Calculated properties

an O vacancy capturing one H in amorphous In-W-O (In:W = 5:1) was studied in HSE06 (remark: a learned potential made the glass; not checked against measurements), where its standard deviation over sites of the reaction energy per H of filling the vacancy from H2 gas (charge 0 when empty and +1 when filled, Fermi level at the conduction band minimum) equals 1.03 eV.